Simulation summary

- methylated amorphous SiO2 (a model of SiOCH), with 2.8 Si-CH3 and 1.4 OH per nm², carrying the product of O-H* + Ru(EtCp)2 → O-Ru(EtCp)* + EtCpH, reaction Ru(EtCp)* + H2 → RuH(EtCp)* + H* (with that H on an atom that held the fragment), 1.45 nm² periodic slab model: r2SCAN+rVV10 (remark: one patch of a glass that a learned potential made; the precursor's own reaction is doubtful; the slab may have a lower form) transition-state Bader charge of the reacting O atom -1.46 e, transition-state Bader charge of the reacting Ru atom 0.69 e